First-principles data

DFT-HSE06 run on Ag5Cu4 [I4/mmm, tetragonal], nickel at the copper position (8-fold site), 25% Ni substitution finished: density of states within about 0.4 eV of the Fermi level = 0.253 states/eV per atom
DFT-r2SCAN run on La2NiS [Cmcm, orthorhombic], (001) surface, d_slab = 6.2 Å (remark: doubtful: it includes the strain energy of another functional's geometry) finished: surface energy = 1.03 J/m²
HISS+SOC run on MgCdSe2 [Cm, monoclinic], (010) surface, d_slab = 6.4 Å finished: ionization energy = 6.68 eV
r2SCAN+rVV10 run on B-V2O5, platinum at the vanadium position, on 1 of 8 sublattice sites finished: net spin moment of the cell = 1 μB, largest spin moment on one atom = 0.367 μB